Simulation summary

Task: estimate the AK13 result for BeNaP (#194).
Answer: calculated width of the largest electronic gap close to EF 2.619 eV and calculated highest occupied to lowest unoccupied eigenvalue gap 2.619 eV

Task: estimate the HISS result for Ag3NbSe2Te2 (Cmm2).
Answer: calculated width of the largest electronic gap close to EF 1.938 eV and calculated highest occupied to lowest unoccupied eigenvalue gap 1.938 eV

Task: estimate the DFT-HSE06 result for a neutral Zn vacancy (site 4 of 7) in MgZn7S4Se4 (P1) (32-atom cell) (remark: doubtful: a hybrid seldom loses a moment, so this one has probably kept a false state from its start).
Answer: calculated width of the largest electronic gap close to EF 2.591 eV, calculated highest occupied to lowest unoccupied eigenvalue gap 0.000 eV, M_tot per cell 0.000 μB and largest local spin magnetic moment μ_spin 0.079 μB

Q: What does DD-PBE0 give for Mo substituting for Zn in chalcopyrite ZnSnP2 (I-42d) (1 in 8)?
A: The calculated width of the largest electronic gap close to EF is 0.328 eV and the calculated highest occupied to lowest unoccupied eigenvalue gap is 0.328 eV.
Experimentally, undoped ZnSnP2 (chalcopyrite, I-42d) has a band gap of 1.45 eV.